TiNbN (space group P4/nmm, #129) / BEEF-vdW / elastic constant C33: 243.6 GPa / elastic constant C44: 60.59 GPa / Poisson's ratio (Hill average): 0.308 / longitudinal speed of sound in a polycrystal: 6.888 km/s / transverse speed of sound in a polycrystal: 3.628 km/s / elastic Debye temperature: 511.8 K
Sc2YSb3 (space group I4/mmm, #139) / GGA-PBEsol / elastic constant C33: 167.8 GPa / elastic constant C44: 22.76 GPa / Poisson's ratio (Hill average): 0.272 / longitudinal speed of sound in a polycrystal: 4.511 km/s / transverse speed of sound in a polycrystal: 2.523 km/s / elastic Debye temperature: 282.4 K
W3MoSe7Te (space group P3m1, #156) / rVV10 / elastic constant C33: 55.24 GPa / elastic constant C44: 14.45 GPa / Poisson's ratio (Hill average): 0.232
BaSnV2O8 (space group P-3m1), on the lattice of BaTiV2O8 / GGA-PBEsol / elastic constant C33: 128.8 GPa / elastic constant C44: 22.94 GPa / Poisson's ratio (Hill average): 0.369 / longitudinal speed of sound in a polycrystal: 5.409 km/s / transverse speed of sound in a polycrystal: 2.463 km/s / elastic Debye temperature: 332.6 K